DFT results

| Formula | Space group | Case | Theory | Remark | Surface energy per unit area [J m-2] |
|---|---|---|---|---|---|
| CsLaZnTe3 | Cmcm | (011) surface | r2SCAN | - | 0.3 |
| trigonal SrBAsO5 (10-10) | P3_1 | - | r2SCAN | - | 0.6 |
| beta-Ni2P2O7 (110) | - | - | r²SCAN+U | - | 0.6 |
| monoclinic Mg2CdTe3 (010) | Cc | - | r2SCAN | - | 0.3 |
| tetragonal Rb3Mn2Cl7 (001) | I4/mmm | - | r²SCAN+U+rVV10 | - | 0.2 |
| trigonal Zn3MnS4 (11-20) | P3m1 | - | r²SCAN+rVV10 | - | 0.7 |
| Ce4N3F | Cmmm | (100) surface | r2SCAN | - | 1.2 |
| monoclinic LaAuO3 (001) | C2/m | - | r2SCAN | - | 0.7 |
| orthorhombic Sc4Pd2In5 (120) | Pbam | - | r2SCAN | - | 1.2 |
| tetragonal YCuSb2 (113) | P4/nmm | - | PBEsol | - | 0.9 |
| PbY2Te4 | Pnma | (103) surface | r2SCAN | may be polar | 0.3 |
| monoclinic NiIn2GeO6 (111) | P2_1/c | - | r²SCAN+U | - | 1.2 |
| rhombohedral HfH2Te (10-11) | R3m | - | r²SCAN+rVV10 | - | 0.8 |
| orthorhombic ErNiSn4 (171) | Cmmm | no spin | r2SCAN | perhaps lowered by a distortion | 0.7 |
| orthorhombic GeH3Cl (010) | Cmc2_1 | - | r²SCAN+rVV10 | - | 0.1 |
| tetragonal Sc2PdAl (102) | P4/mmm | - | r2SCAN | - | 1.3 |
| hexagonal SmAg2Zn3 (0001) | P6/mmm | - | r2SCAN | - | 1.3 |
| cubic Cr3IrN (110) | Pm-3m | - | r2SCAN | - | 2.5 |
| Ba3In4O9 | R32 | (10-14) surface | r²SCAN+rVV10 | - | 1.3 |
| In3AlAs4 | P-43m | (331) surface | r2SCAN | may be polar | 0.8 |
| LaAsTe | Pnma | (112) surface | r²SCAN+D4 | - | 0.8 |
| cubic Tb2RhIr (211) | Fm-3m | - | r2SCAN | - | 1.6 |
| monoclinic Sr2TmBiO6 (11-3) | P2_1/c | - | r2SCAN | - | 1.3 |
| defect chalcopyrite HgAl2S4 (102) | - | - | r²SCAN+rVV10 | - | 0.8 |